DFT results

At the r²SCAN ΔSCF level, a Ti atom (bonded to 5 N at 2.05 to 2.16 Å and 1 O at 2.18 Å; bonded to the added O; 2.4 Å into the electrode from the electrode's outer plane that the polarization points towards) at O on N's site (1.2 Å into the electrode from the electrode's outer plane that the polarization points towards) in a stack of orthorhombic Hf0.5Zr0.5O2 between TiN(111) electrodes (remark: atoms' shifts narrowly missed their lab check; one small model of the interface; the stack's own moments are left out) shows a Ti 2p BE shift vs. the same atom without the defect of 0.04 eV.
According to PBEsol ΔSCF on r²SCAN geometries, Mo replacing Ti (Mo_Ti) in tetragonal strontium titanium trioxide (charge +2, atom: Ti with 6 O at 1.93 to 1.98 Å, 5.5 Å from the defect) (remark: such values missed their lab check, which had only other elements) has a change in titanium 2p binding energy from its perfect-crystal value of 0.06 eV.
At the HSE06 ΔSCF on r²SCAN geometries level, N replacing O neighboring Ti replacing Hf (N_O–Ti_Hf) in hafnium zirconate in Pc, #7 (polar orthorhombic phase, Hf and Zr in alternate (001) planes, charge +3, on the O site with 2 Hf at 2.04 to 2.13 Å and 1 Zr at 2.17 Å, atom: Ti with 6 O at 1.91 to 2.23 Å and 1 N at 1.98 Å, part of the defect) (remark: such values missed their lab check, which had only other elements) shows a Ti 2p XPS chemical shift vs. Ti on the Hf site (q = 0) of -0.22 eV.
According to r²SCAN ΔSCF, a Ti atom (bonded to 5 N at 2.07 to 2.16 Å; 2.2 Å from the defect's centre; 4.3 Å into the electrode from the electrode's other outer plane) at an N vacancy (4.3 Å into the electrode from the electrode's outer plane) in a stack of monoclinic ZrO2(010) between TiN(001) electrodes with 5.5 more O per nm² (remark: atoms' shifts narrowly missed their lab check; one small model of the interface) has a Ti 2p BE shift vs. the same atom without the defect of -0.26 eV.
According to HSE06 ΔSCF on r²SCAN geometries, S replacing O neighboring Ti replacing Hf (S_O–Ti_Hf) in m-hafnium(IV) oxide (charge 0, on the O site with 4 Hf at 2.14 to 2.25 Å, atom: Ti with 5 O at 1.82 to 2.48 Å and 1 S at 2.29 Å, part of the defect) (remark: such values missed their lab check, which had only other elements) has a Ti 2p XPS chemical shift vs. Ti on the Hf site (q = 0) of -0.78 eV.
According to r²SCAN ΔSCF, Ti on In's site next to interstitial O in bixbyite In2O3 in Ia-3 (charge -1, on the In site with 6 O at 2.13 to 2.23 Å, atom: Ti with 7 O at 1.81 to 2.61 Å, part of the defect) (remark: such values missed their lab check, which had only other elements) has a Ti 2p XPS chemical shift vs. Ti on the In site (q = +1) of -1.15 eV, a Ti 2p initial-state CLS vs. Ti_In (q = +1) of -1.24 eV and a final-state relaxation contribution to the Ti 2p BE shift (reference: Ti on the In sublattice at charge +1) of 0.09 eV.